DFT results

When ordered Hg<sub>0.5</sub>Cd<sub>0.5</sub>S<sub>0.5</sub>Se<sub>0.5</sub> in R3m, #160 is calculated with DFT (r2SCAN), the density is 6.422 g/cm³, the mean distance to the nearest neighbour is 2.578 Å, the lattice constant a is 4.268 Å, the lattice constant c is 20.85 Å and the mean distance from the Hg site to its 4 nearest neighbours is 2.612 Å.
We ran hybrid DFT (HSE06) on ordered Ga<sub>0.6</sub>In<sub>0.4</sub>As<sub>0.8</sub>Sb<sub>0.2</sub> in Imm2, #44 and found that its computed smallest direct gap is 0.333 eV and its hole mass (harmonic mean over directions) is 0.071 m_e.
We ran hybrid DFT (HSE06) on ordered ZnSn<sub>0.5</sub>Si<sub>0.5</sub>As<sub>0.5</sub>P<sub>1.5</sub> in P1, #1 and found that its highest zone-centre vibration of the computed cell is 466.2 cm⁻¹ and its energy of mixing from Zn2SnSiAs4 and Zn2SnSiP4 in the I-4 structure is 3.657 meV/atom.
When KGaO2 in Pna21 is calculated with DFT (r2SCAN), the mean electron mass is 0.39 electron masses.
We ran DFT (r2SCAN) on In<sub>3</sub>As<sub>2</sub>Sb in Imm2, #44 (remark: without LO-TO splitting) and found that its top optical phonon is 216 cm⁻¹.
When Mg<sub>2</sub>SrH<sub>6</sub> in P-31m, #162 ((11-20)-plane biaxial strain: -0.75%) is calculated with HISS, the lowest optical phonon at the zone centre (negative if imaginary) is 116.1 cm⁻¹.
When GaNi<sub>2</sub>Ti<sub>2</sub> in Cmmm, #65 is calculated with SevenNet-l3i5 (machine-learned potential) (remark: doubtful: it relaxed to a cell whose proportions differ from the given one's by over 8%), the lowest optical phonon at the zone centre (negative if imaginary) is 53.17 cm⁻¹.
When Cu<sub>2</sub>LuLaO<sub>2</sub>Se<sub>2</sub> in P4mm, #99 is calculated with hybrid DFT (HSE06), the computed smallest direct gap is 2.129 eV.
When MgCdZnS3 in P3m1 (-3.6% biaxial strain in the (0001) plane) is calculated with DFT (r2SCAN), the volume is 21 Å³ per atom.
When WMoPd4 in P4/mmm is calculated with DFT-PBEsol, the resistivity times mean free path, ρλ (in the basal plane) is 5.509 10⁻¹⁶ Ω m², the resistivity times mean free path, ρλ (along c) is 10.23 10⁻¹⁶ Ω m², the Poisson's ratio (Hill average) is 0.304, the longitudinal speed of sound in a polycrystal is 5.354 km/s, the transverse speed of sound in a polycrystal is 2.841 km/s and the elastic Debye temperature is 386.0 K.
When HgPb3Se3Te in R3m is calculated with r2SCAN+SOC, the mean electron mass is 0.20 electron masses.
When Ni2AgCuIn2 in P3m1 is calculated with DFT-PBEsol, the lowest optical phonon at the zone centre (negative if imaginary) is 77.91 cm⁻¹.